an O vacancy with added F near the interface of amorphous Al2O3 on bixbyite In2O3(001), 2.4 Å into the bixbyite In2O3 from interface 1 | r2SCAN (remark: one site in one model; not checked against measurements) | binding energy (positive if bound) relative to interstitial F 7.2 Å into the bixbyite In2O3 (Fermi level at the VBM of bixbyite In2O3) 3.04 eV